DFT results

r2SCAN run on ordered Pd3In0.75Ga0.25 (P4/mmm) finished: ε2^inter(0.5 eV) = 37, ε2^inter(0.75 eV) = 26, ε2^inter(1 eV) = 25, ε2^inter(1.25 eV) = 23, ε2^inter(1.5 eV) = 31, ε2^inter(2 eV) = 29
r2SCAN run on Y2Ni3 (Immm) finished: ε2^inter(3 eV) = 13, ε2^inter(5 eV) = 5.9
r2SCAN run on Ca2NiRh3Sb4 (P-4m2) finished: ε2^inter(0.5 eV) = 58, ε2^inter(0.75 eV) = 40, ε2^inter(1 eV) = 33, ε2^inter(1.25 eV) = 22, ε2^inter(1.5 eV) = 13, ε2^inter(2 eV) = 9.1
r2SCAN run on Sr2Ru2As2N (C2/m) finished: ε2^inter(3 eV) = 9.9, ε2^inter(5 eV) = 6.1
r2SCAN run on Cu7Cd4As (Pnnm) finished: ε2^inter(3 eV) = 11, ε2^inter(5 eV) = 5.6
r2SCAN run on YbAuIn2 (Cmcm) finished: ε2^inter(0.5 eV) = 84, ε2^inter(0.75 eV) = 46, ε2^inter(1 eV) = 32, ε2^inter(1.25 eV) = 32, ε2^inter(1.5 eV) = 26, ε2^inter(2 eV) = 23
r2SCAN run on TmPdGa2 (Cmcm) finished: ε2^inter(3 eV) = 11, ε2^inter(5 eV) = 10
r2SCAN run on MgNi5As3 (Cmcm) finished: ε2^inter(3 eV) = 9.2, ε2^inter(5 eV) = 7.4